Computed values

pristine monoclinic HfO2(-111), C atom (bonded to 3 H and C) of intact adsorbed BuSH, surface coverage 0.76 nm⁻²
functional: r2SCAN on r2SCAN+rVV10 geometries
Q_Bader of C (ground state): 0.04 e
Bader charge of C with the core hole (hole charge included): -1.10 e
ΔN_Bader of the adsorbate (core-hole state minus ground state, overestimates charge transfer): 0.08